Computed values

r2SCAN+rVV10 predicts that a free-standing (110) film of 8 cation layers cut from tetragonal (P42/nmc) HfO2 (indexed on a 3.6 × 3.6 × 5.2 Å cell, in-plane lattice relaxed, with areas as cut, bare) (remark: not checked against measurements) has a layer-averaged bond length for cation layer 1 (layer 1 at the face with the higher vacuum level) of 2.051 angstrom, a layer-averaged bond length for cation layer 2 (layer 1 at the face with the higher vacuum level) of 2.124 angstrom, a layer-averaged bond length for cation layer 3 (layer 1 at the face with the higher vacuum level) of 2.148 angstrom, a layer-averaged bond length for cation layer 4 (layer 1 at the face with the higher vacuum level) of 2.146 angstrom, a layer-averaged bond length for cation layer 5 (layer 1 at the face with the higher vacuum level) of 2.145 angstrom and a layer-averaged bond length for cation layer 6 (layer 1 at the face with the higher vacuum level) of 2.147 angstrom.
r2SCAN+rVV10 predicts that an unsupported w-ZnO(0001) film (P6_3mc, 6 cation layers) (2 by 2 cell, the positive face taking up 3 Cl⁻ and the negative face the same number of H⁺ for every 36 Å²) (remark: not checked against measurements) has an average bond length in cation layer 1 from the positive polar surface of 2.169 angstrom, an average bond length in cation layer 2 from the positive polar surface of 1.976 angstrom, an average bond length in cation layer 3 from the positive polar surface of 1.976 angstrom, an average bond length in cation layer 4 from the positive polar surface of 1.977 angstrom, an average bond length in cation layer 5 from the positive polar surface of 1.979 angstrom and an average bond length in cation layer 6 from the positive polar surface of 1.971 angstrom.